BaCuBiSe3 (space group P21/m); MACE-MPA-0+D3(BJ) (machine-learned potential); Voigt–Reuss–Hill shear modulus: 21.22 GPa; isotropic Young's modulus in the Voigt–Reuss–Hill (VRH) scheme: 54.70 GPa; polycrystalline Poisson's ratio ν (Hill average): 0.289; vL (polycrystal): 3.315 km/s; vt (polycrystal): 1.806 km/s; Debye temperature ΘD from the average sound velocity: 198.7 K
orthorhombic La3YBiSb3 (space group Amm2); PET-OMat-S (machine-learned potential); Voigt–Reuss–Hill shear modulus: 25.57 GPa; isotropic Young's modulus in the Voigt–Reuss–Hill (VRH) scheme: 65.59 GPa; highest Γ-point phonon frequency of the simulation cell: 145.7 cm-1; enthalpy of mixing ΔH_mix from the Cmmm end members La3YSb4 and La3YBi4: 0.275 meV/atom; polycrystalline Poisson's ratio ν (Hill average): 0.283; vL (polycrystal): 3.592 km/s
monoclinic ZrTi3B2 (space group Cm); SevenNet-l3i5 (machine-learned potential); Voigt–Reuss–Hill shear modulus: 58.72 GPa; isotropic Young's modulus in the Voigt–Reuss–Hill (VRH) scheme: 154.7 GPa; highest Γ-point phonon frequency of the simulation cell: 575.2 cm-1; enthalpy of mixing ΔH_mix from the C2/m end members Zr2B and Ti2B: 25.64 meV/atom; polycrystalline Poisson's ratio ν (Hill average): 0.317; vL (polycrystal): 6.588 km/s
CaLaAgTe3 (space group P21/m); GGA-PBEsol; Voigt–Reuss–Hill shear modulus: 21.73 GPa; isotropic Young's modulus in the Voigt–Reuss–Hill (VRH) scheme: 55.17 GPa; polycrystalline Poisson's ratio ν (Hill average): 0.269; vL (polycrystal): 3.350 km/s; vt (polycrystal): 1.882 km/s; Debye temperature ΘD from the average sound velocity: 200.2 K
LaScZn2 (space group P4/mmm); PET-OMAD-S (machine-learned potential); Voigt–Reuss–Hill shear modulus: 21.63 GPa; isotropic Young's modulus in the Voigt–Reuss–Hill (VRH) scheme: 58.03 GPa; elastic stiffness c11: 66.96 GPa; elastic stiffness c12: 56.19 GPa; elastic stiffness c13: 54.76 GPa; elastic stiffness c33: 89.72 GPa
Ba3Cu2O5 (space group Immm); MACE-MPA-0 (machine-learned potential); Voigt–Reuss–Hill shear modulus: 44.93 GPa; isotropic Young's modulus in the Voigt–Reuss–Hill (VRH) scheme: 115.0 GPa; polycrystalline Poisson's ratio ν (Hill average): 0.280; vL (polycrystal): 4.893 km/s; vt (polycrystal): 2.706 km/s; Debye temperature ΘD from the average sound velocity: 350.8 K
tetragonal Y4SiAs2Se (space group I-4m2); MACE-MPA-0 (machine-learned potential); Voigt–Reuss–Hill shear modulus: 46.79 GPa; isotropic Young's modulus in the Voigt–Reuss–Hill (VRH) scheme: 115.2 GPa; elastic stiffness c11: 166.2 GPa; elastic stiffness c12: 24.24 GPa; elastic stiffness c13: 23.36 GPa; elastic stiffness c33: 167.4 GPa
Cd4ZnSeTe4 (space group Cm); PET-MAD-S 1.6 (machine-learned potential); Voigt–Reuss–Hill shear modulus: 15.12 GPa; isotropic Young's modulus in the Voigt–Reuss–Hill (VRH) scheme: 40.39 GPa; polycrystalline Poisson's ratio ν (Hill average): 0.336; vL (polycrystal): 3.285 km/s; vt (polycrystal): 1.635 km/s; Debye temperature ΘD from the average sound velocity: 171.3 K
orthorhombic Ir4MgCd2Si (space group Amm2); MACE-MPA-0 (machine-learned potential) (remark: doubtful: it relaxed to a cell whose proportions differ from the given one's by over 8%); Voigt–Reuss–Hill shear modulus: 63.72 GPa; isotropic Young's modulus in the Voigt–Reuss–Hill (VRH) scheme: 169.7 GPa; highest Γ-point phonon frequency of the simulation cell: 358.3 cm-1; polycrystalline Poisson's ratio ν (Hill average): 0.332; vL (polycrystal): 4.255 km/s; vt (polycrystal): 2.135 km/s
monoclinic Pt8AgPd3Ge4 (space group Cm); PET-OMAD-S (machine-learned potential); Voigt–Reuss–Hill shear modulus: 45.61 GPa; isotropic Young's modulus in the Voigt–Reuss–Hill (VRH) scheme: 126.4 GPa; highest Γ-point phonon frequency of the simulation cell: 237.6 cm-1; enthalpy of mixing ΔH_mix from the C2/m end members Pt2PdGe and Pt2AgGe: -0.238 meV/atom; polycrystalline Poisson's ratio ν (Hill average): 0.385; vL (polycrystal): 3.945 km/s
ZnHgSe2 (space group Cm); Stillinger-Weber (force field); Voigt–Reuss–Hill shear modulus: 22.44 GPa; isotropic Young's modulus in the Voigt–Reuss–Hill (VRH) scheme: 59.70 GPa; highest Γ-point phonon frequency of the simulation cell: 313.2 cm-1; enthalpy of mixing ΔH_mix from the P63mc end members ZnSe and HgSe: 15.82 meV/atom; polycrystalline Poisson's ratio ν (Hill average): 0.330; vL (polycrystal): 3.567 km/s
orthorhombic Hg2ZnS3 (space group Cmc2_1); Stillinger-Weber (force field); Voigt–Reuss–Hill shear modulus: 22.05 GPa; isotropic Young's modulus in the Voigt–Reuss–Hill (VRH) scheme: 59.88 GPa; polycrystalline Poisson's ratio ν (Hill average): 0.358; vL (polycrystal): 3.853 km/s; vt (polycrystal): 1.813 km/s; Debye temperature ΘD from the average sound velocity: 212.9 K
monoclinic Ru3Pt2Ni (space group Cm); SevenNet-l3i5 (machine-learned potential); Voigt–Reuss–Hill shear modulus: 64.40 GPa; isotropic Young's modulus in the Voigt–Reuss–Hill (VRH) scheme: 178.1 GPa; polycrystalline Poisson's ratio ν (Hill average): 0.382; vL (polycrystal): 4.786 km/s; vt (polycrystal): 2.089 km/s; Debye temperature ΘD from the average sound velocity: 290.7 K
tetragonal Pt4Ni3Sn (space group I4/mmm); SevenNet-0 (machine-learned potential); Voigt–Reuss–Hill shear modulus: 53.12 GPa; isotropic Young's modulus in the Voigt–Reuss–Hill (VRH) scheme: 146.3 GPa; elastic stiffness c11: 253.3 GPa; elastic stiffness c12: 164.3 GPa; elastic stiffness c13: 177.5 GPa; elastic stiffness c33: 241.6 GPa
monoclinic NaAg5As2S8 (space group Pm); PET-OMAD-S (machine-learned potential); Voigt–Reuss–Hill shear modulus: 12.11 GPa; isotropic Young's modulus in the Voigt–Reuss–Hill (VRH) scheme: 33.46 GPa; highest Γ-point phonon frequency of the simulation cell: 391.3 cm-1; enthalpy of mixing ΔH_mix from the Pmn21 end members Ag3AsS4 and Na3AsS4: -4.173 meV/atom; polycrystalline Poisson's ratio ν (Hill average): 0.382; vL (polycrystal): 3.757 km/s
monoclinic Zn3Cd3SeSTe4 (space group Cm); MACE-MPA-0 (machine-learned potential); Voigt–Reuss–Hill shear modulus: 15.82 GPa; isotropic Young's modulus in the Voigt–Reuss–Hill (VRH) scheme: 42.24 GPa; highest Γ-point phonon frequency of the simulation cell: 238.0 cm-1; polycrystalline Poisson's ratio ν (Hill average): 0.335; vL (polycrystal): 3.478 km/s; vt (polycrystal): 1.733 km/s
chalcopyrite AgTlS2; BEEF-vdW; Voigt–Reuss–Hill shear modulus: 11.83 GPa; isotropic Young's modulus in the Voigt–Reuss–Hill (VRH) scheme: 32.40 GPa; elastic stiffness c11: 49.63 GPa; elastic stiffness c12: 37.07 GPa; elastic stiffness c13: 37.09 GPa; elastic stiffness c33: 50.08 GPa
NbW8 (space group I4/mmm); PET-OMat-S (machine-learned potential); Voigt–Reuss–Hill shear modulus: 125.2 GPa; isotropic Young's modulus in the Voigt–Reuss–Hill (VRH) scheme: 326.8 GPa; elastic stiffness c11: 470.7 GPa; elastic stiffness c12: 182.2 GPa; elastic stiffness c13: 182.8 GPa; elastic stiffness c33: 471.6 GPa
monoclinic Sr2Na4Se3S (space group Cm); SevenNet-0 (machine-learned potential); Voigt–Reuss–Hill shear modulus: 17.10 GPa; isotropic Young's modulus in the Voigt–Reuss–Hill (VRH) scheme: 43.18 GPa; highest Γ-point phonon frequency of the simulation cell: 204.8 cm-1; enthalpy of mixing ΔH_mix from the P-3m1 end members SrNa2S2 and SrNa2Se2: 2.652 meV/atom; polycrystalline Poisson's ratio ν (Hill average): 0.263; vL (polycrystal): 4.052 km/s
tetragonal CoPtNi2 (space group I-4m2); MACE-MPA-0 (machine-learned potential); Voigt–Reuss–Hill shear modulus: 109.0 GPa; isotropic Young's modulus in the Voigt–Reuss–Hill (VRH) scheme: 281.5 GPa; elastic stiffness c11: 327.7 GPa; elastic stiffness c12: 172.2 GPa; elastic stiffness c13: 172.5 GPa; elastic stiffness c33: 329.1 GPa
TaPtCu4 (space group F-43m); GGA-PBEsol; Voigt–Reuss–Hill shear modulus: 99.84 GPa; isotropic Young's modulus in the Voigt–Reuss–Hill (VRH) scheme: 260.6 GPa; elastic stiffness c11: 353.5 GPa; elastic stiffness c12: 157.8 GPa; elastic stiffness c44: 101.2 GPa; polycrystalline Poisson's ratio ν (Hill average): 0.305
tetragonal Ti3MoCu2 (space group P4/mmm); EAM (force field) (remark: doubtful: it relaxed to a cell whose proportions differ from the given one's by over 8%); Voigt–Reuss–Hill shear modulus: 52.73 GPa; isotropic Young's modulus in the Voigt–Reuss–Hill (VRH) scheme: 139.0 GPa; elastic stiffness c11: 168.7 GPa; elastic stiffness c12: 108.0 GPa; elastic stiffness c13: 109.7 GPa; elastic stiffness c33: 153.6 GPa
Sr2Ag2ZrS5 (space group C2/m); SevenNet-0+D3(BJ) (machine-learned potential); Voigt–Reuss–Hill shear modulus: 23.66 GPa; isotropic Young's modulus in the Voigt–Reuss–Hill (VRH) scheme: 63.24 GPa; polycrystalline Poisson's ratio ν (Hill average): 0.337; vL (polycrystal): 4.435 km/s; vt (polycrystal): 2.201 km/s; Debye temperature ΘD from the average sound velocity: 263.1 K
orthorhombic Zr4N4At3I (space group Fmm2); PET-MAD-S 1.6+D3(BJ) (machine-learned potential); Voigt–Reuss–Hill shear modulus: 26.09 GPa; isotropic Young's modulus in the Voigt–Reuss–Hill (VRH) scheme: 63.92 GPa; highest Γ-point phonon frequency of the simulation cell: 726.4 cm-1; enthalpy of mixing ΔH_mix from the Pmmn end members ZrNAt and ZrNI: 7.422 meV/atom; polycrystalline Poisson's ratio ν (Hill average): 0.225